DFT results

rhombohedral BiFeO3 in R3c (-2.25% biaxial strain in the (0001) plane, other dimensions held) was studied in MACE-MPA-0 (machine-learned potential), where its energy relative to the unstrained cell equals 13.56 meV/atom and its mean in-plane stress, positive in tension equals -7.490 GPa.